With DFT-r2SCAN, we obtain for AgPt14Sb (Cmmm) a real dielectric function ε1(633 nm) of -19 and an imaginary dielectric function ε2(633 nm) of 19.

With DFT-r2SCAN, we obtain for SnInLi2 (Pmmn) a hyperbolic spectral bandwidth Δ(ħω) of 0.00 eV and an interband ε2 averaged over 800–2500 nm of 43.

Calculations on GaRhNiLaAs (P4/nmm) with DFT-r2SCAN yield a lanthanum 5d density of states at the Fermi energy per eV per lanthanum atom of 0.78, a lanthanum 4f density of states at the Fermi energy per eV per lanthanum atom of 0.11, a nickel 3d density of states at the Fermi energy per eV per nickel atom of 1.15, a rhodium 4d density of states at the Fermi energy per eV per rhodium atom of 0.60, a gallium 4s density of states at the Fermi energy per eV per gallium atom of 0.062 and a gallium 4p density of states at the Fermi energy per eV per gallium atom of 0.57.

Calculations on WTa2Se6 (C2/m) with r²SCAN+rVV10 yield a mean Bader charge on tantalum atoms of 1.75 e, a mean Bader charge on tungsten atoms of 0.95 e and a mean Bader charge on selenium atoms of -0.74 e.